First-principles data

crystal	symmetry	functional	μ_eff (free f ion, 300 K) [μB]
SmGaGe	I41md, #109	the free ion's multiplets	1.6